Calculated properties

With DFT (r2SCAN), we obtain for Li₅Ta₆Se₁₂ (space group Pnnm) a density of 7.96 g/cm³, an energy above competing phases of -4 meV/atom, a cohesive energy of 4.88 eV/atom and a states at Fermi level of 0.19 per eV per atom.